DFT results

Formula & Case & Functional & Remark & Ga 2p ΔBE, initial-state part (with defect minus without, same atom) [eV] & Final-state component of the Ga 2p CLS vs. the same atom in the defect-free cell [eV] \\
\hline
amorphous In3GaZn2O8 with an amorphous Al2O3 overlayer & Ga atom (bonded to 4 O at 1.81 to 1.87 Å; 3.4 Å from the defect's centre; 0.2 Å into the amorphous In3GaZn2O8 from the interface) at an O vacancy with added NH (charge +3; spin moment 1 μB; 1.0 Å into the amorphous In3GaZn2O8 from the interface) in a stack & PBEsol ΔSCF on HSE06 geometries & atoms' shifts narrowly missed their lab check; one small model of the interface; includes a wider rearrangement of the stack; atoms move off their sites & 0.59 & -0.01 \\